Calculated properties

When NiAlPr2O6 in No. 148 is calculated with optB88-vdW+U+SOC (remark: doubtful: it includes the strain energy of another functional's geometry), the mixing enthalpy with respect to R-3c PrNiO3 and R-3c PrAlO3 is 95.53 meV per atom.